Computed values

thermal ALD of NbSi2 on Si-terminated NbSi2(10-12) using NbI5 and then SiH3Cl, doses: 10 Pa for 2 s then 100 Pa for 10 s, with 5 s purges | a mean-field microkinetic model on optB88-vdW//rev-vdW-DF2 (worse than guessing on published processes) (remark: this model missed its lab check; saturation is unsure, as dense layers rebuild the surface; etching; that may be false, as this functional puts deposition too far uphill; the amount may depend on the film's assumed reach; the outcome rests on a by-product's vapour pressure, which is very unsure) | net growth per cycle (GPC) of Nb at 200 °C -5.0 atoms/nm² | net growth per cycle (GPC) of Si at 200 °C -10 atoms/nm²